## Hf substituted at the Ti position in non-crystalline Ti₄₂C₁₇N₄₁, mean across local environments, one per site
PBEsol on r²SCAN geometries results
remark: not checked against measurements; a learned potential made the glass; sites were chosen for an easy hop of the host's atom
hopping barrier to a neighbouring vacant Ti site: 1.09 eV

## Pt substituted at the Ti position in non-crystalline Ti₄₂C₁₇N₄₁, mean across local environments, one per site
r²SCAN results
remark: not checked against measurements; a learned potential made the glass; some hops don't start from their lowest state; sites were chosen for an easy hop of the host's atom
hopping barrier to a neighbouring vacant Ti site: 0.88 eV

## Al substituted at the Ti position in non-crystalline Ti₄₂Si₈N₅₀, mean across local environments, one per site
r²SCAN results
remark: not checked against measurements; a learned potential made the glass; sites were chosen for an easy hop of the host's atom
hopping barrier to a neighbouring vacant Ti site: 0.77 eV

## Li substituted at the Ti position in non-crystalline TiN, mean across local environments, one per site
PBEsol on r²SCAN geometries results
remark: not checked against measurements; a learned potential made the glass; some hops end in hardly any well; sites were chosen for an easy hop of the host's atom
hopping barrier to a neighbouring vacant Ti site: 0.16 eV
excess activation energy of vacancy-mediated hopping over Ti's own (hop barrier difference less vacancy binding): -0.91 eV

## Ir substituted at the Ti position in non-crystalline Ti₃₅Al₁₅N₅₀, mean across local environments, one per site
RPBE on r²SCAN geometries results
remark: not checked against measurements; a learned potential made the glass; some hops don't start from their lowest state; sites were chosen for an easy hop of the host's atom
hopping barrier to a neighbouring vacant Ti site: 0.57 eV

## Sn substituted at the Ti position in non-crystalline Ti₄₂C₁₇N₄₁, mean across local environments, one per site
r²SCAN results
remark: not checked against measurements; a learned potential made the glass; some hops end in hardly any well; sites were chosen for an easy hop of the host's atom
hopping barrier to a neighbouring vacant Ti site: 0.78 eV

## Na substituted at the Ti position in non-crystalline TiN, mean across local environments, one per site
r²SCAN results
remark: not checked against measurements; a learned potential made the glass; sites were chosen for an easy hop of the host's atom
hopping barrier to a neighbouring vacant Ti site: 0.44 eV

## P substituted at the Ti position in non-crystalline TiN, mean across local environments, one per site
r²SCAN results
remark: not checked against measurements; a learned potential made the glass; some hops don't start from their lowest state; sites were chosen for an easy hop of the host's atom
hopping barrier to a neighbouring vacant Ti site: 1.00 eV

## Al substituted at the Ti position in non-crystalline TiN, mean across local environments, one per site
r²SCAN results
remark: not checked against measurements; a learned potential made the glass; some hops don't start from their lowest state; sites were chosen for an easy hop of the host's atom
hopping barrier to a neighbouring vacant Ti site: 0.55 eV

## Rh on Ti's site in amorphous Ti35Al15N50, mean over sites
r²SCAN results
remark: not checked against measurements; a learned potential made the glass; other atoms move most in some hops; some hops don't start from their lowest state; sites were chosen for an easy hop of the host's atom
hopping barrier to a neighbouring vacant Ti site: 0.34 eV

## Ge on Ti's site in amorphous Ti42C17N41, mean over sites
r²SCAN results
remark: not checked against measurements; a learned potential made the glass; some hops end in hardly any well; sites were chosen for an easy hop of the host's atom
hopping barrier to a neighbouring vacant Ti site: 1.06 eV

## Na substituted at the Ti position in non-crystalline Ti₄₂Si₈N₅₀, mean across local environments, one per site
PBEsol on r²SCAN geometries results
remark: not checked against measurements; a learned potential made the glass; other atoms move most in some hops; some hops don't start from their lowest state; sites were chosen for an easy hop of the host's atom
hopping barrier to a neighbouring vacant Ti site: 0.26 eV

## Mo substituted at the Ti position in non-crystalline Ru₅₀Ti₅₀, mean across local environments, one per site
r²SCAN results
remark: not checked against measurements; a learned potential made the glass; only 1 site gave a value; sites were chosen for an easy hop of the host's atom
hopping barrier to a neighbouring vacant Ti site: 2.11 eV

## Mo substituted at the Ti position in non-crystalline Ti₄₇N₃₃O₂₀, mean across local environments, one per site
PBEsol on r²SCAN geometries results
remark: not checked against measurements; a learned potential made the glass; the electronic state varies in some hops; sites were chosen for an easy hop of the host's atom
hopping barrier to a neighbouring vacant Ti site: 1.67 eV
excess activation energy of vacancy-mediated hopping over Ti's own (hop barrier difference less vacancy binding): 0.76 eV

## Zn substituted at the Ti position in non-crystalline Ti₄₂C₁₇N₄₁, mean across local environments, one per site
PBEsol on r²SCAN geometries results
remark: not checked against measurements; a learned potential made the glass; some hops end in hardly any well; other atoms move most in some hops; sites were chosen for an easy hop of the host's atom
hopping barrier to a neighbouring vacant Ti site: 0.39 eV

## Au on Ti's site in amorphous TiSi, mean over sites
RPBE on r²SCAN geometries results
remark: not checked against measurements; a learned potential made the glass; only 1 site gave a value; sites were chosen for an easy hop of the host's atom
hopping barrier to a neighbouring vacant Ti site: 0.29 eV

## Cu substituted at the Ti position in non-crystalline TiB₂, mean across local environments, one per site
PBEsol on r²SCAN geometries results
remark: not checked against measurements; a learned potential made the glass; sites were chosen for an easy hop of the host's atom
hopping barrier to a neighbouring vacant Ti site: 0.56 eV

## Al on Ti's site in amorphous TiB2, mean over sites
PBEsol on r²SCAN geometries results
remark: not checked against measurements; a learned potential made the glass; other atoms move most in some hops; some hops end in hardly any well; sites were chosen for an easy hop of the host's atom
hopping barrier to a neighbouring vacant Ti site: 0.86 eV
excess activation energy of vacancy-mediated hopping over Ti's own (hop barrier difference less vacancy binding): -1.02 eV